{"formula": "clean Ta(110) surface", "case": "bis(ethylcyclopentadienyl)ruthenium adsorbed on a full inhibitor layer of aniline (bound by aniline → C6H6N* + ½ H2; 2.4 per nm²), less one molecule per cell,, supercell area of 1.23 nm²", "xc": "transition-state theory on optB88-vdW//r²SCAN+rVV10", "remark": "not checked against measurements; with estimated vibrations", "Arrhenius activation energy of molecular desorption at 250 °C [eV]": 2.31, "log10 k_des (k_des in s⁻¹) for desorption of the intact molecule at 150 °C": -9.5, "log10 k_des (k_des in s⁻¹) for desorption of the intact molecule at 250 °C": -4.2, "log10 k_des (k_des in s⁻¹) for desorption of the intact molecule at 350 °C": -0.7}
{"formula": "clean Co(0001) surface", "case": "reaction RuCp2 → C10H9Ru* + H* (by C-H scission; RuCp2 = bis(cyclopentadienyl)ruthenium), supercell area of 0.84 nm²", "xc": "RPBE//r²SCAN+rVV10", "remark": "r2SCAN+rVV10 missed its lab check on barriers; a higher saddle may lie on the way; crowded by its periodic images; the adsorbed molecule has a nearly broken bond", "reaction barrier from the adsorbed state [eV]": 0.78}
{"formula": "bare TiN(100)", "case": "reaction Y(MeCp)3 → Y(MeCp)2* + MeCp* (Y(MeCp)3 = tris(methylcyclopentadienyl)yttrium) at a full inhibitor layer of aniline (bound by aniline → C6H6N* + ½ H2; 4.5 per nm²), less one molecule per cell,, 1.78 nm² cell, gas at 10 Pa", "xc": "transition-state theory on optB88-vdW//r²SCAN+rVV10", "remark": "not checked against measurements; a surface atom is drawn up, over an unknown barrier; from a constrained structure, not a true saddle; with estimated vibrations", "log10 k_fwd (k_fwd in s⁻¹, adsorbed reactant) at 250 °C": -56.3}
{"formula": "a-HfO2 with a surface OH coverage of 6.7 per nm²", "case": "reaction [C6H6N]* + Hf(NO3)4 → NO3* + [C6H6N]Hf(NO3)3 at a full inhibitor layer of aniline (bound by aniline + OH* → C6H6N* + H2O; 4.2 per nm²), 1.19 nm² supercell, gas pressure 10 Pa", "xc": "transition-state theory on optB88-vdW//r²SCAN+rVV10", "remark": "not checked against measurements; from a constrained structure, not a true saddle; one patch of a glass that a learned potential made; the true top may be higher; with estimated vibrations", "common logarithm of the net per-site reaction rate in s⁻¹ at 150 °C, competition from other reactions ignored": -14.0, "common logarithm of the net per-site reaction rate in s⁻¹ at 250 °C, competition from other reactions ignored": -12.0, "common logarithm of the net per-site reaction rate in s⁻¹ at 350 °C, competition from other reactions ignored": -10.7}
{"formula": "bare Cu(111) versus dried amorphous SiO2, with strained, exposed Si and 1.4 free OH per nm²", "case": "initial uptake of HfCl4 with no inhibitor, precursor gas at 10 Pa", "xc": "transition-state theory on r²SCAN+rVV10 (no better than guessing on published processes)", "remark": "this method missed its lab check on sticking probabilities; first steps on ideal surfaces, not a film's selectivity; one patch of a glass that a learned potential made; the limits are for a further step that takes 1 s or no time; the slab has a lower form; this approach missed its lab check on selectivity; uptake on dried SiO2 may be too high", "lower limit of log10 of the uptake rate on Cu(111) over that on dried SiO2 (150 °C)": -3.0, "lower limit of log10 of the uptake rate on Cu(111) over that on dried SiO2 (250 °C)": -5.5, "lower limit of log10 of the uptake rate on Cu(111) over that on dried SiO2 (350 °C)": -7.2, "upper limit of log10 of the uptake rate on Cu(111) over that on dried SiO2 (150 °C)": 0.0, "upper limit of log10 of the uptake rate on Cu(111) over that on dried SiO2 (250 °C)": 0.0, "upper limit of log10 of the uptake rate on Cu(111) over that on dried SiO2 (350 °C)": 0.0}
{"formula": "β-Si3N4(0001) with 6.0 OH and 6.0 NH per nm², carrying the product of O-H* + Ru(acac)2(CO)2 → O-Ru(acac)(CO)2* + Hacac", "case": "H2 adsorbed, supercell area of 1.50 nm²", "xc": "HSE06-D3(BJ)//r²SCAN+rVV10", "remark": "not checked against measurements; the precursor's own reaction is doubtful; the slab has a lower form", "molecular E_ads, negative for exothermic adsorption [eV]": -0.50}
{"formula": "clean Ru(0001) surface", "case": "reaction HfCp(NMe2)3 → C11H22HfN3* + H* (by C-H scission; HfCp(NMe2)3 = (cyclopentadienyl)tris(dimethylamido)hafnium) at a full inhibitor layer of benzenethiol (bound by PhSH → C6H5S* + ½ H2; 1.9 per nm²), 1.57 nm² supercell, gas pressure 10 Pa", "xc": "transition-state theory on r²SCAN+rVV10", "remark": "not checked against measurements; the inhibitors move aside, over an unknown barrier; with estimated vibrations", "k_B T² d ln k/dT for the reaction from the adsorbed state at 250 °C [eV]": 1.03, "log₁₀ of the Arrhenius prefactor for the surface reaction starting from the adsorbed state, in s⁻¹, at 250 °C": 8.4, "log10 k_fwd (k_fwd in s⁻¹, adsorbed reactant) at 250 °C": -1.5, "log10 of the backward rate constant (s⁻¹) at 250 °C": 6.5, "log10 of the reaction probability per impingement at T = 250 °C": -12.9}
{"formula": "clean W(110) surface", "case": "reaction Ru(acac)3 → Ru(acac)2* + acac* (Ru(acac)3 = tris(acetylacetonato)ruthenium), supercell area of 1.48 nm²", "xc": "optB88-vdW//r²SCAN+rVV10", "remark": "r2SCAN+rVV10 missed its lab check on barriers; a higher saddle may lie on the way; a lower path may exist; a structure isn't fully relaxed; crowded by its periodic images; the adsorbed molecule has a nearly broken bond", "reaction barrier from the adsorbed state [eV]": 1.20}
{"formula": "clean c-TaN(100), distorted", "case": "MoO2Cl2 adsorbed on a full inhibitor layer of bis(dimethylamino)dimethylsilane (bound by SiMe2(NMe2)2 → SiC4H12N* + C2H6N*; 1.3 per nm²), supercell area of 1.54 nm²", "xc": "optB88-vdW//r²SCAN+rVV10", "remark": "not checked against measurements; includes a rearrangement of the surface; its electronic state is in doubt; the ideal slab's distortion is peculiar to this cell", "molecular E_ads, negative for exothermic adsorption [eV]": -4.81}
{"formula": "amorphous WO3 with 4.1 OH per nm² (a model of tungsten's native oxide)", "case": "reaction Ru(tmm)(CO)3 → Ru(tmm)(CO)2* + CO (Ru(tmm)(CO)3 = tricarbonyl(trimethylenemethane)ruthenium) at a full inhibitor layer of 3-hexyne (bound by hexyne + H* → C6H11*; 2.7 per nm²), less one molecule per cell,, 1.46 nm² cell, gas at 10 Pa", "xc": "transition-state theory on rev-vdW-DF2//r²SCAN+rVV10", "remark": "not checked against measurements; from a constrained structure, not a true saddle; one patch of a glass that a learned potential made; with estimated vibrations", "common logarithm of the net per-site reaction rate in s⁻¹ at 150 °C, competition from other reactions ignored": -19.1, "common logarithm of the net per-site reaction rate in s⁻¹ at 250 °C, competition from other reactions ignored": -15.6, "common logarithm of the net per-site reaction rate in s⁻¹ at 350 °C, competition from other reactions ignored": -13.2}
{"formula": "bare Mo(110)", "case": "H2 adsorbed on a full inhibitor layer of trimethylamine (bound by NMe3 → C3H8N* + ½ H2; 3.3 per nm²), 1.54 nm² cell", "xc": "r²SCAN+rVV10", "remark": "this method missed its lab check on layers' densities and losses", "molecular E_ads, negative for exothermic adsorption [eV]": -0.10}
{"formula": "a-SiO2 with a surface OH coverage of 4.1 per nm²", "case": "reaction O-[C3H9Si]* + Y(MeCp)3 → O-Y(MeCp)2* + [C3H9Si]MeCp (Y(MeCp)3 = tris(methylcyclopentadienyl)yttrium) at a full inhibitor layer of (dimethylamino)trimethylsilane (bound by SiMe3(NMe2) + H* → SiC3H9* + C2H7N; 2.8 per nm²), supercell area of 1.45 nm²", "xc": "rev-vdW-DF2//r²SCAN+rVV10", "remark": "not checked against measurements; one patch of a glass that a learned potential made; the slab has a lower form", "overall reaction energy, separated reactants to separated products [eV]": 0.72}
{"formula": "disordered RuO2 adlayer on Ru(0001) with surface OH coverage of 3.8 per nm² (model of native RuOx on Ru)", "case": "inhibitor layer of pyridine (bound by pyridine → pyridine*), supercell area of 1.57 nm²", "xc": "r²SCAN+rVV10", "remark": "this method missed its lab check on layers' densities and losses; one more molecule would fit; one patch of a glass that a learned potential made", "maximum coverage before sites run out or added molecules gain over 0.5 eV less than the first [molecules per nm²]": 1.9}
{"formula": "hydroxylated (-111) surface of monoclinic ZrO2, with 4.5 bridging OH groups per nm²", "case": "bis(acetylacetonato)dicarbonylruthenium adsorbed, 1.33 nm² supercell, gas pressure 10 Pa", "xc": "transition-state theory on r²SCAN+rVV10", "remark": "not checked against measurements; crowded by its periodic images; includes a rearrangement of the surface; the adsorbed molecule has a nearly broken bond", "log10 θ_eq of the intact molecule at 250 °C, neglecting reactions": 0.0}
{"formula": "bare Cu(111)", "case": "reaction HfI4 → HfI3* + I* at a full inhibitor layer of acetic acid (bound by AcOH → C2H3O2* + ½ H2; 6.7 per nm²), less one molecule per cell,, 1.48 nm² cell, gas at 10 Pa", "xc": "transition-state theory on r²SCAN+rVV10", "remark": "not checked against measurements; from a constrained structure, not a true saddle; the inhibitors move aside, over an unknown barrier; the top may be a constrained point on the way into the layer; with estimated vibrations", "log₁₀ of the Arrhenius prefactor for the surface reaction starting from the adsorbed state, in s⁻¹, at 250 °C": 13.1, "log10 k_fwd (k_fwd in s⁻¹, adsorbed reactant) at 250 °C": 7.8, "log10 of the backward rate constant (s⁻¹) at 250 °C": -12.4, "log10 of the reaction probability per impingement at T = 250 °C": -4.1}
{"formula": "wurtzite-structure (B4) CoO(0001) with 5.7 bridging OH per nm², standing in for the native oxide of cobalt", "case": "reaction O-H* + Ru(EtCp)2 → O-Ru(EtCp)* + EtCpH (Ru(EtCp)2 = bis(ethylcyclopentadienyl)ruthenium) at a full inhibitor layer of butylphosphonic acid (bound by BuPO3H2 → PC4H10O3* + H*; 2.8 per nm²), supercell area of 1.40 nm²", "xc": "rev-vdW-DF2//r²SCAN+rVV10", "remark": "not checked against measurements; other bonds change too; this method nearly closes the oxide's gap", "reaction energy from the separated reactants to the adsorbed products [eV]": 1.61}